First-principles data

When the (11-20) surface of K4CdBi2 in R-3m (9.1 Å film) is calculated with r²SCAN, the electron affinity (EA) is 2.7 eV. When a freestanding sheet of Mo4WSe10 in #8 (1L) is calculated with DFT-LDA, the electron affinity (EA) is 4.2 eV. We ran r2SCAN+rVV10 on a (100) slab of BeCN2 in #119 (t_film = 5.9 Å) and found that its electron affinity (EA) is 1.7 eV. When a freestanding sheet of SnHf2Se6 in #162 (1L) is calculated with rVV10, the electron affinity (EA) is 5.8 eV. When a (010) slab of AlGa3InSb5 in #8 (t_film = 8.8 Å) is calculated with HSE, the electron affinity (EA) is 3.8 eV. When the (110) surface of NaCaCoH6 in F-43m (4.9 Å film) is calculated with HSE, the electron affinity (EA) is 1.5 eV. When a (100) slab of Zn3CdO4 in #121 (t_film = 9.4 Å) is calculated with r²SCAN, the electron affinity (EA) is 6.0 eV. When a freestanding sheet of Mo2SSe3 is calculated with optB88-vdW (remark: doubtful), the electron affinity (EA) is 4.3 eV. When a (100) slab of orthorhombic BiF3 (t_film = 9.8 Å) is calculated with GGA-PBEsol, the electron affinity (EA) is 3.1 eV. When a sheet of In2Te3 in C2/m (1 layer) is calculated with HISS, the electron affinity (EA) is 3.9 eV. We ran vdW-DF-C09 on a (100) slab of HgAg2GeSe4 in #121 (t_film = 14.7 Å) and found that its electron affinity (EA) is 5.2 eV. We ran GGA-PBEsol on a sheet of GaAlSe3 and found that its electron affinity (EA) is 4.4 eV.